First-principles data

Within HSE06, Ti4IrRh(1 1 0) in P4/mmm (8.6 Å film) is found to have a density of states within about 0.2 eV of the Fermi level of 0.673 states/eV per atom.
NiSi2P3(1 0 0) in Imm2 (3.5 Å film) was studied in WC (remark: doubtful), where its density of states within about 0.2 eV of the Fermi level equals 0.458 states/eV per atom.
Within AM05, the (100) surface of BaLa2O2 in I4/mmm (8.3 Å film) is found to have a density of states within about 0.2 eV of the Fermi level of 0.965 states/eV per atom.
MnNiP(0 0 1) in P4/nmm (11.6 Å film) was studied in r2SCAN+rVV10, where its density of states within about 0.2 eV of the Fermi level equals 0.460 states/eV per atom, its spin polarisation near the Fermi level equals 45.83 % and its largest spin moment on one atom equals 4.019 μB.
The (110) surface of RuIr4Co3 in P4/mmm (3.7 Å film) was studied in r2SCAN, where its density of states within about 0.2 eV of the Fermi level equals 0.852 states/eV per atom, its spin polarisation near the Fermi level equals 5.18 % and its largest spin moment on one atom equals 2.137 μB.
Au3Ag2In2(1 0 0) in C2/m (5.9 Å film) was studied in PBEsol, where its density of states within about 0.2 eV of the Fermi level equals 0.492 states/eV per atom.
Ir2ZnGa(1 1 0) in P4/mmm (8.5 Å film) was studied in HISS, where its density of states within about 0.2 eV of the Fermi level equals 0.298 states/eV per atom.
A (100) surface slab of HfMo2Ga2 (about 10 Å thick (on the ordered crystal's own axes)) was studied in PBEsol, where its density of states within about 0.2 eV of the Fermi level equals 0.721 states/eV per atom.
Sr2Cu in I4/mcm was studied in N12, where its density of states within about 0.2 eV of the Fermi level equals 0.816 states/eV per atom.
ZrTiSn(10-10) in P-62m (6.4 Å film) was studied in PBEsol, where its density of states within about 0.2 eV of the Fermi level equals 1.740 states/eV per atom.
Within r2SCAN, CrIr2 in Cmcm is found to have a density of states within about 0.2 eV of the Fermi level of 0.687 states/eV per atom.
NiSn in P63/mmc was studied in r2SCAN+rVV10, where its density of states within about 0.2 eV of the Fermi level equals 0.487 states/eV per atom and its mean Fermi velocity equals 7.380 10⁵ m/s.